Calculations on Be1 Hg1 Mg1 Se3 (space group Imm2, orthorhombic) with PBE0 yield a calculated direct band gap of 2.531 eV.